First-principles data

[r2SCAN] TaMnB (P-62m, #189): shear modulus of elasticity = 215 GPa, Young's modulus E = 523 GPa, Poisson ratio (ν) = 0.22, volumetric mass density = 12.5 g/cm³, inverse volume compressibility = 306 GPa, universal anisotropy = 0.05
[r2SCAN] Mg2ZnSb2 (P3m1, #156): shear modulus of elasticity = 20.7 GPa, Young's modulus E = 54.4 GPa, Poisson ratio (ν) = 0.31, volumetric mass density = 4.81 g/cm³, inverse volume compressibility = 48.6 GPa, universal anisotropy = 1.3
[r2SCAN] CaCuGa2 (Cmcm): shear modulus of elasticity = 33.6 GPa, Young's modulus E = 83.8 GPa, Poisson ratio (ν) = 0.25, volumetric mass density = 5.46 g/cm³, inverse volume compressibility = 47.2 GPa, universal anisotropy = 1.9
[r2SCAN] SrRhZnSn2 (P4/nmm, #129): shear modulus of elasticity = 21.4 GPa, Young's modulus E = 58.4 GPa, Poisson ratio (ν) = 0.36, volumetric mass density = 7.04 g/cm³, inverse volume compressibility = 71.0 GPa, universal anisotropy = 0.33
[r2SCAN] Y2PtCuGa4 (Amm2, #38): shear modulus of elasticity = 64.0 GPa, Young's modulus E = 160 GPa, Poisson ratio (ν) = 0.25, volumetric mass density = 8.29 g/cm³, inverse volume compressibility = 106 GPa, universal anisotropy = 0.39
[r2SCAN] BaCa2MoN4 (Pbca, #61): shear modulus of elasticity = 39.5 GPa, Young's modulus E = 100 GPa, Poisson ratio (ν) = 0.27, volumetric mass density = 4.43 g/cm³, inverse volume compressibility = 73.4 GPa, universal anisotropy = 0.37
[r2SCAN] YRh4Ga3 (R-3m): shear modulus of elasticity = 55.2 GPa, Young's modulus E = 148 GPa, Poisson ratio (ν) = 0.34, volumetric mass density = 9.77 g/cm³, inverse volume compressibility = 151 GPa, universal anisotropy = 0.41
[r2SCAN+rVV10] Ba4Pd2CuZn (P-6m2, #187): shear modulus of elasticity = 7.2 GPa, Young's modulus E = 19.3 GPa, Poisson ratio (ν) = 0.33, volumetric mass density = 5.08 g/cm³, inverse volume compressibility = 17.6 GPa, universal anisotropy = 2.4
[r2SCAN] Hf2S3 (R-3, #148): shear modulus of elasticity = 54.8 GPa, Young's modulus E = 136 GPa, Poisson ratio (ν) = 0.24, volumetric mass density = 7.42 g/cm³, inverse volume compressibility = 87.8 GPa, universal anisotropy = 0.24
[r2SCAN+rVV10] Ca2LaInTe4 (P2/m, #10): shear modulus of elasticity = 20.8 GPa, Young's modulus E = 53.0 GPa, Poisson ratio (ν) = 0.27, volumetric mass density = 5.17 g/cm³, inverse volume compressibility = 38.8 GPa, universal anisotropy = 2.0
[r2SCAN+rVV10] Sr2CaBiP (P4/mmm, #123): shear modulus of elasticity = 26.5 GPa, Young's modulus E = 63.9 GPa, Poisson ratio (ν) = 0.21, volumetric mass density = 4.26 g/cm³, inverse volume compressibility = 36.2 GPa, universal anisotropy = 1.0
[r2SCAN] RuPdGaAl (Pmmm, #47): shear modulus of elasticity = 92.9 GPa, Young's modulus E = 241 GPa, Poisson ratio (ν) = 0.30, volumetric mass density = 9.23 g/cm³, inverse volume compressibility = 200 GPa, universal anisotropy = 0.16
[r2SCAN] ScZr2Bi (Cmcm, #63): shear modulus of elasticity = 37.2 GPa, Young's modulus E = 96.8 GPa, Poisson ratio (ν) = 0.30, volumetric mass density = 7.43 g/cm³, inverse volume compressibility = 79.9 GPa, universal anisotropy = 0.97
[r2SCAN] LaRhSiN (P4/nmm, #129): shear modulus of elasticity = 79.0 GPa, Young's modulus E = 203 GPa, Poisson ratio (ν) = 0.29, volumetric mass density = 7.17 g/cm³, inverse volume compressibility = 158 GPa, universal anisotropy = 0.22
[r2SCAN+U] Cu2Fe3Nb(PO4)6 (P1, #1): shear modulus of elasticity = 46.0 GPa, Young's modulus E = 123 GPa, Poisson ratio (ν) = 0.33, volumetric mass density = 3.62 g/cm³, inverse volume compressibility = 119 GPa, universal anisotropy = 0.75
[r2SCAN] Cu2FeGeS4 (Pmn2_1, #31): shear modulus of elasticity = 33.5 GPa, Young's modulus E = 88.3 GPa, Poisson ratio (ν) = 0.32, volumetric mass density = 4.31 g/cm³, inverse volume compressibility = 80.9 GPa, universal anisotropy = 0.31; vs measured: Cu2FeGeS4 (tetragonal, I-42m): density = 4.25 g/cm³ (experimental density)
[r2SCAN] Ru4Ga3Sn (P4/mmm, #123): shear modulus of elasticity = 91.5 GPa, Young's modulus E = 241 GPa, Poisson ratio (ν) = 0.31, volumetric mass density = 10.7 g/cm³, inverse volume compressibility = 216 GPa, universal anisotropy = 0.02
[r2SCAN] Sr2ZrGeO6 (Fm-3m, #225): shear modulus of elasticity = 109 GPa, Young's modulus E = 272 GPa, Poisson ratio (ν) = 0.25, volumetric mass density = 5.81 g/cm³, inverse volume compressibility = 184 GPa, universal anisotropy = 0.01
[r2SCAN+rVV10] BaYS2 (R-3m): shear modulus of elasticity = 42.7 GPa, Young's modulus E = 107 GPa, Poisson ratio (ν) = 0.25, volumetric mass density = 4.71 g/cm³, inverse volume compressibility = 70.3 GPa, universal anisotropy = 1.3
[r2SCAN+rVV10] PdSnS3 (C2/m, #12): shear modulus of elasticity = 13.6 GPa, Young's modulus E = 35.3 GPa, Poisson ratio (ν) = 0.30, volumetric mass density = 4.57 g/cm³, inverse volume compressibility = 23.9 GPa, universal anisotropy = 4.3
[r2SCAN] K4V2O3(SO4)4 (P-1, #2): shear modulus of elasticity = 10.3 GPa, Young's modulus E = 26.7 GPa, Poisson ratio (ν) = 0.30, volumetric mass density = 2.60 g/cm³, inverse volume compressibility = 22.5 GPa, universal anisotropy = 0.44
[r2SCAN] Pd5AgSe (P4/mmm, #123): shear modulus of elasticity = 42.4 GPa, Young's modulus E = 116 GPa, Poisson ratio (ν) = 0.37, volumetric mass density = 10.5 g/cm³, inverse volume compressibility = 147 GPa, universal anisotropy = 0.47
[r2SCAN] Mg5Au4Al4 (I4/m): shear modulus of elasticity = 31.5 GPa, Young's modulus E = 83.9 GPa, Poisson ratio (ν) = 0.33, volumetric mass density = 7.08 g/cm³, inverse volume compressibility = 83.9 GPa, universal anisotropy = 0.31
[r2SCAN] CeNiSn (P6_3/mmc, #194): shear modulus of elasticity = 28.8 GPa, Young's modulus E = 76.3 GPa, Poisson ratio (ν) = 0.33, volumetric mass density = 7.80 g/cm³, inverse volume compressibility = 65.1 GPa, universal anisotropy = 1.2
[r2SCAN+rVV10] K2Li2CeSe4 (C2/m, #12): shear modulus of elasticity = 17.5 GPa, Young's modulus E = 44.2 GPa, Poisson ratio (ν) = 0.27, volumetric mass density = 3.89 g/cm³, inverse volume compressibility = 31.1 GPa, universal anisotropy = 0.62
[r2SCAN] PdSi64 (P-43m, #215): shear modulus of elasticity = 63.5 GPa, Young's modulus E = 156 GPa, Poisson ratio (ν) = 0.23, volumetric mass density = 2.43 g/cm³, inverse volume compressibility = 97.1 GPa, universal anisotropy = 0.16
[r2SCAN+rVV10] Mg2GeSe4 (I-42m, #121): shear modulus of elasticity = 12.4 GPa, Young's modulus E = 33.0 GPa, Poisson ratio (ν) = 0.33, volumetric mass density = 3.83 g/cm³, inverse volume compressibility = 32.0 GPa, universal anisotropy = 2.5
[r2SCAN] PrMg2 (Fd-3m, #227): shear modulus of elasticity = 20.8 GPa, Young's modulus E = 53.0 GPa, Poisson ratio (ν) = 0.28, volumetric mass density = 3.80 g/cm³, inverse volume compressibility = 39.6 GPa, universal anisotropy = 0.45
[r2SCAN+U] Sr3Co2TaO9 (C2, #5): shear modulus of elasticity = 75.5 GPa, Young's modulus E = 193 GPa, Poisson ratio (ν) = 0.28, volumetric mass density = 6.45 g/cm³, inverse volume compressibility = 143 GPa, universal anisotropy = 0.39
[r2SCAN] PtBiAs (P213): shear modulus of elasticity = 56.7 GPa, Young's modulus E = 146 GPa, Poisson ratio (ν) = 0.29, volumetric mass density = 12.2 g/cm³, inverse volume compressibility = 116 GPa, universal anisotropy = 0.44
[r2SCAN] ScMg2Cu (Cmcm, #63): shear modulus of elasticity = 28.5 GPa, Young's modulus E = 73.9 GPa, Poisson ratio (ν) = 0.29, volumetric mass density = 3.32 g/cm³, inverse volume compressibility = 60.0 GPa, universal anisotropy = 2.7
[r2SCAN] Y2Ni4RhGa3 (P-4m2): shear modulus of elasticity = 38.1 GPa, Young's modulus E = 104 GPa, Poisson ratio (ν) = 0.37, volumetric mass density = 7.65 g/cm³, inverse volume compressibility = 130 GPa, universal anisotropy = 1.3